Calculated properties

* clean W(110) vs. a-Si3N4 bearing 4.3 NH2/nm² and 4.3 NH/nm², initial uptake of tetrakis(dimethylamido)hafnium after the inhibitor (dimethylamino)trimethylsilane (100 Pa; a layer with a one-molecule gap in each cell wherever it stays), p_precursor = 10 Pa: transition-state theory on rev-vdW-DF2//r2SCAN+rVV10 (no better than guessing on published processes) (remark: this method missed its lab check on sticking probabilities; first steps on ideal surfaces, not a film's selectivity; one patch of a glass that a learned potential made; the slab has a lower form; this approach missed its lab check on selectivity; uptake on W(110) may be too high) log10 of the ratio of the uptake rate on W(110) to that on Si3N4 at 150 °C 3.5, log10 of the ratio of the uptake rate on W(110) to that on Si3N4 at 250 °C 4.9, log10 of the ratio of the uptake rate on W(110) to that on Si3N4 at 350 °C 5.8